Calculated properties

Within r2SCAN meta-GGA, CoH6LaSr (space group F-43m) is found to have a magnetization M of 0.22 Bohr magnetons per atom. A (110)-oriented film of Al4CoRh5 (about 8 Å thick, with Ga for the outermost Al) was studied in HSE06 hybrid DFT, where its magnetization M equals 0.31 Bohr magnetons per atom. Within HSE06 hybrid DFT, the CoCu3Ni(11-20) surface (space group R3m) (6.2 Å film) is found to have a magnetization M of 0.58 Bohr magnetons per atom. Within r2SCAN meta-GGA, CoCuInSc (space group F-43m) (remark: doubtful) is found to have a magnetization M of 0.40 Bohr magnetons per atom.